With r2SCAN, we obtain for I at a vacancy trap on the Ta sublattice of TaN (P-62m) (lowest-energy Ta site, I coordinated by 3 N and 1 Ta) a shortest I-N interatomic distance of 2.25 Å, a shortest I-Ta interatomic distance of 2.68 Å and an off-center displacement of I from the vacancy at the nearest ideal Ta site of 0.31 Å.